According to ωB97X-D3(BJ), gaseous GeH2(NH2)2⁺ (doublet, cation of: diaminogermane) has a stockholder (Hirshfeld) charge on Ge of 0.58 e, a Hirshfeld partial charge of each terminal H ligand at the Ge center of 0.01 e, a Hirshfeld charge per amido ligand of 0.20 e, a net Hirshfeld spin population at the Ge site of 0.01, a Hirshfeld spin population ρ<sub>spin</sub> of each single-atom H substituent on the central Ge of 0 and an integrated Hirshfeld spin density on each amido ligand of 0.50. According to ωB97X-D3(BJ), gaseous GeH(SiH3) (name: hydrido(silyl)germanium) has a stockholder (Hirshfeld) charge on Ge of 0.16 e, a Hirshfeld charge on the terminal H atom bonded to the central Ge of -0.09 e and a q<sub>Hirshfeld</sub>(SiH3) of -0.08 e. At the ωB97X-D3(BJ) level, gaseous Ge(CF3)⁺ (singlet, rearranged, cation of: (trifluoromethyl)germanium) shows a stockholder (Hirshfeld) charge on Ge of 0.78 e. At the ωB97X-D3(BJ) level, gaseous GeH2(iPr)⁻ (singlet, anion of: dihydrido(isopropyl)germanium) shows a stockholder (Hirshfeld) charge on Ge of -0.31 e, a Hirshfeld partial charge of each terminal H ligand at the Ge center of -0.16 e and a Hirshfeld (stockholder) charge of the propan-2-yl group of -0.37 e. According to ωB97X-D3(BJ), gaseous GeH3Cl⁻ (doublet, anion of: chlorogermane) has a stockholder (Hirshfeld) charge on Ge of -0.05 e, a least positive hydrogen partial atomic charge (Hirshfeld) of -0.15 e, a most positive Hirshfeld charge on a single H atom of -0.12 e, a stockholder (Hirshfeld) charge on Cl of -0.56 e, a net Hirshfeld spin population at the Ge site of 0.61 and a lowest integrated spin density on a single H atom (Hirshfeld partitioning) of 0.03. According to ωB97X-D3(BJ), gaseous Ge(NH2)4⁺ (doublet, cation of: tetraaminogermane) has a stockholder (Hirshfeld) charge on Ge of 0.65 e, a minimum q<sub>Hirshfeld</sub> among the NH₂ ligands of 0.00 e, a max q<sub>Hirshfeld</sub>(NH2 ligand) of 0.18 e, a net Hirshfeld spin population at the Ge site of 0.01, a lowest integrated Hirshfeld spin density on an amido (NH2) ligand of 0.00 and a highest amido-group spin population (Hirshfeld) of 0.49. At the ωB97X-D3(BJ) level, gaseous GeMe3(StBu)⁺ (doublet, cation of: (tert-butanethiolato)trimethylgermane) shows a stockholder (Hirshfeld) charge on Ge of 0.45 e, a stockholder (Hirshfeld) charge on each methyl ligand of 0.00 e, a Hirshfeld charge on the tert-butanethiolato ligand of 0.54 e, a net Hirshfeld spin population at the Ge site of 0.03, a Hirshfeld spin population on each methyl ligand of 0.01 and a Hirshfeld spin population on the tert-butanethiolato ligand of 0.94. According to ωB97X-D3(BJ), gaseous GeMe2Br2⁻ (doublet, anion of: dibromodimethylgermane) has a stockholder (Hirshfeld) charge on Ge of 0.18 e, a stockholder (Hirshfeld) charge on each methyl ligand of -0.18 e, a Hirshfeld charge q(Br) per atom of -0.42 e, a net Hirshfeld spin population at the Ge site of 0.52, a Hirshfeld spin population on each methyl ligand of 0.07 and a Hirshfeld spin density on each bromine atom of 0.17. At the ωB97X-D3(BJ) level, gaseous GePhCl3⁻ (doublet, anion of: trichloro(phenyl)germane) shows a stockholder (Hirshfeld) charge on Ge of 0.25 e, a Hirshfeld charge on the phenyl ligand of -0.29 e, a least positive chlorine partial atomic charge (Hirshfeld) of -0.35 e, a most positive Hirshfeld charge on a single Cl atom of -0.26 e, a net Hirshfeld spin population at the Ge site of 0.47 and a Hirshfeld spin population on the phenyl ligand of 0.07. At the ωB97X-D3(BJ) level, gaseous Ge(OH)3 (name: trihydroxogermanium) shows a stockholder (Hirshfeld) charge on Ge of 0.48 e, a partial charge per OH ligand by Hirshfeld partitioning of -0.16 e, a net Hirshfeld spin population at the Ge site of 0.62 and a Hirshfeld spin population on each OH ligand of 0.12. At the ωB97X-D3(BJ) level, gaseous GeH2(OH)⁺ (singlet, cation of: dihydrido(hydroxo)germanium) shows a stockholder (Hirshfeld) charge on Ge of 0.87 e, a Hirshfeld partial charge of each terminal H ligand at the Ge center of 0.06 e and a Hirshfeld charge of the hydroxo ligand of 0.01 e. According to ωB97X-D3(BJ), gaseous GeH3(NHMe)⁺ (doublet, cation of: (methylamino)germane) has a stockholder (Hirshfeld) charge on Ge of 0.49 e, a Hirshfeld partial charge of each terminal H ligand at the Ge center of 0.00 e, a Hirshfeld charge on the methylamido ligand of 0.51 e, a net Hirshfeld spin population at the Ge site of 0.03, a Hirshfeld spin population ρ<sub>spin</sub> of each single-atom H substituent on the central Ge of 0.01 and a Hirshfeld spin population on the methylamido ligand of 0.93. According to ωB97X-D3(BJ), gaseous Ge(iPr)Cl3⁺ (doublet, cation of: trichloro(isopropyl)germane) has a stockholder (Hirshfeld) charge on Ge of 0.50 e, a Hirshfeld (stockholder) charge of the propan-2-yl group of 0.47 e, a Hirshfeld charge q(Cl) per atom of 0.01 e, a net Hirshfeld spin population at the Ge site of 0.18, a Hirshfeld spin population on the isopropyl ligand of 0.61 and a Hirshfeld spin density on each chlorine atom of 0.07. According to ωB97X-D3(BJ), gaseous GeCl3(NEtMe)⁺ (doublet, cation of: trichloro(ethylmethylamino)germane) (remark: the ion is at best metastable) has a stockholder (Hirshfeld) charge on Ge of 0.50 e, a Hirshfeld charge q(Cl) per atom of -0.03 e, a net charge on the NEtMe moiety from Hirshfeld population analysis of 0.57 e, a net Hirshfeld spin population at the Ge site of 0.03, a Hirshfeld spin density on each chlorine atom of 0.02 and a NEtMe spin population (Hirshfeld) of 0.95. According to ωB97X-D3(BJ), gaseous GeCl(OH)2⁺ (singlet, cation of: chlorodihydroxogermanium) has a stockholder (Hirshfeld) charge on Ge of 0.86 e, a stockholder (Hirshfeld) charge on Cl of 0.11 e and a partial charge per OH ligand by Hirshfeld partitioning of 0.02 e. At the ωB97X-D3(BJ) level, gaseous GeH3(NH2) (name: aminogermane) shows a stockholder (Hirshfeld) charge on Ge of 0.33 e, a minimum Hirshfeld atomic charge among terminal H atoms on the central Ge of -0.07 e, a most positive Hirshfeld partial charge on a single terminal H at the Ge centre of -0.06 e and an amido ligand charge (Hirshfeld) of -0.13 e. According to ωB97X-D3(BJ), gaseous GeCl2(OH)2⁺ (doublet, cation of: dichlorodihydroxygermane) has a stockholder (Hirshfeld) charge on Ge of 0.68 e, a Hirshfeld charge q(Cl) per atom of 0.17 e, a partial charge per OH ligand by Hirshfeld partitioning of -0.02 e, a net Hirshfeld spin population at the Ge site of 0.01, a Hirshfeld spin density on each chlorine atom of 0.50 and a Hirshfeld spin population on each OH ligand of 0.00. At the ωB97X-D3(BJ) level, gaseous GeMe3(NC4H8) (name: trimethyl(pyrrolidino)germane) shows a stockholder (Hirshfeld) charge on Ge of 0.44 e, a min. Hirshfeld charge per Me ligand of -0.10 e, a most positive Hirshfeld partial charge among the CH3 ligands of -0.09 e and a Hirshfeld charge on the pyrrolidino ligand of -0.16 e. At the ωB97X-D3(BJ) level, gaseous GeCl3(NEt2)⁺ (doublet, cation of: trichloro(diethylamino)germane) (remark: the ion is at best metastable) shows a stockholder (Hirshfeld) charge on Ge of 0.50 e, a Hirshfeld charge q(Cl) per atom of -0.03 e, a net Hirshfeld charge on the diethylamide ligand of 0.58 e, a net Hirshfeld spin population at the Ge site of 0.03, a Hirshfeld spin density on each chlorine atom of 0.02 and a Hirshfeld α − β electron population on the N(CH₂CH₃)₂ ligand of 0.95. According to ωB97X-D3(BJ), gaseous GeF4(thf)⁻ (doublet, in loosely held pieces, anion of: tetrafluoro(tetrahydrofuran)germanium) has a stockholder (Hirshfeld) charge on Ge of 0.37 e, a least positive fluorine partial atomic charge (Hirshfeld) of -0.34 e, a most positive Hirshfeld charge on a single F atom of -0.29 e, a net Hirshfeld spin population at the Ge site of 0.62, a lowest integrated spin density on a single F atom (Hirshfeld partitioning) of 0.04 and a highest Hirshfeld spin population among the fluorine atoms of 0.15. At the ωB97X-D3(BJ) level, gaseous GeMe3(OSiMe3)⁺ (doublet, cation of: trimethyl(trimethylsiloxy)germane) shows a stockholder (Hirshfeld) charge on Ge of 0.51 e, a stockholder (Hirshfeld) charge on each methyl ligand of -0.03 e, a Hirshfeld charge on the trimethylsiloxo ligand of 0.56 e, a net Hirshfeld spin population at the Ge site of 0.00, a Hirshfeld spin population on each methyl ligand of 0 and a Hirshfeld spin population on the trimethylsiloxo ligand of 0.99. At the ωB97X-D3(BJ) level, gaseous GeHMeCl2 (name: dichloro(methyl)germane) shows a stockholder (Hirshfeld) charge on Ge of 0.40 e, a Hirshfeld charge on the terminal H atom bonded to the central Ge of -0.04 e, a Hirshfeld partial charge on the methyl (Me) ligand of -0.03 e and a Hirshfeld charge q(Cl) per atom of -0.17 e. According to ωB97X-D3(BJ), gaseous Ge(SH)2 (name: bis(sulfanyl)germanium) has a stockholder (Hirshfeld) charge on Ge of 0.21 e and a Hirshfeld charge on each SH ligand of -0.10 e. According to ωB97X-D3(BJ), gaseous GeH3(OSiMe3)⁺ (doublet, cation of: (trimethylsiloxy)germane) has a stockholder (Hirshfeld) charge on Ge of 0.47 e, a Hirshfeld partial charge of each terminal H ligand at the Ge center of -0.03 e, a Hirshfeld charge on the trimethylsiloxo ligand of 0.62 e, a net Hirshfeld spin population at the Ge site of 0.00, a Hirshfeld spin population ρ<sub>spin</sub> of each single-atom H substituent on the central Ge of 0 and a Hirshfeld spin population on the trimethylsiloxo ligand of 0.99. At the ωB97X-D3(BJ) level, gaseous GeMeF2⁻ (singlet, anion of: difluoro(methyl)germanium) shows a stockholder (Hirshfeld) charge on Ge of 0.00 e, a Hirshfeld partial charge on the methyl (Me) ligand of -0.28 e and a Hirshfeld charge q(F) per atom of -0.36 e. According to ωB97X-D3(BJ), gaseous GeF2(NH2) (name: amidodifluorogermanium) has a stockholder (Hirshfeld) charge on Ge of 0.51 e, a Hirshfeld charge q(F) per atom of -0.24 e, an amido ligand charge (Hirshfeld) of -0.03 e, a net Hirshfeld spin population at the Ge site of 0.62, a Hirshfeld spin density on each fluorine atom of 0.08 and a Hirshfeld spin population of the amido group of 0.22. According to ωB97X-D3(BJ), gaseous GeF(OH)3⁺ (doublet, cation of: fluorotrihydroxygermane) has a stockholder (Hirshfeld) charge on Ge of 0.84 e, a stockholder (Hirshfeld) charge on F of -0.15 e, a minimum q<sub>Hirshfeld</sub> among the OH ligands of -0.01 e, a highest charge on one hydroxyl ligand from Hirshfeld population analysis of 0.16 e, a net Hirshfeld spin population at the Ge site of 0.00 and a net Hirshfeld spin population at the F site of 0.00. At the ωB97X-D3(BJ) level, gaseous Ge(OH)(dmamp)⁻ (doublet, rearranged, anion of: (1-dimethylamino-2-methyl-2-propoxo)(hydroxo)germanium) (remark: the ion is at best metastable) shows a stockholder (Hirshfeld) charge on Ge of -0.20 e and a net Hirshfeld spin population at the Ge site of 0.81. At the ωB97X-D3(BJ) level, gaseous GeH3(SH)⁻ (doublet, anion of: (sulfanyl)germane) (remark: the ion is at best metastable) shows a stockholder (Hirshfeld) charge on Ge of -0.10 e, a minimum Hirshfeld atomic charge among terminal H atoms on the central Ge of -0.16 e, a most positive Hirshfeld partial charge on a single terminal H at the Ge centre of -0.13 e, a Hirshfeld charge of the sulfanyl group of -0.48 e, a net Hirshfeld spin population at the Ge site of 0.51 and a lowest Hirshfeld spin on a single terminal H at the Ge centre of 0.03. At the ωB97X-D3(BJ) level, gaseous GeH2Et (name: ethyldihydridogermanium) shows a stockholder (Hirshfeld) charge on Ge of 0.20 e, a Hirshfeld partial charge of each terminal H ligand at the Ge center of -0.07 e, a Hirshfeld (stockholder) charge of the coordinated ethyl group of -0.07 e, a net Hirshfeld spin population at the Ge site of 0.79, a Hirshfeld spin population ρ<sub>spin</sub> of each single-atom H substituent on the central Ge of 0.05 and a Hirshfeld spin population summed over the atoms of the ethyl ligand of 0.11. According to ωB97X-D3(BJ), gaseous Ge(NH2)⁺ (singlet, cation of: amidogermanium) has a stockholder (Hirshfeld) charge on Ge of 0.88 e and an amido ligand charge (Hirshfeld) of 0.12 e. According to ωB97X-D3(BJ), gaseous GeCl (name: chlorogermylidyne radical) has a stockholder (Hirshfeld) charge on Ge of 0.20 e, a stockholder (Hirshfeld) charge on Cl of -0.20 e, a net Hirshfeld spin population at the Ge site of 0.90 and a net Hirshfeld spin population at the Cl site of 0.10.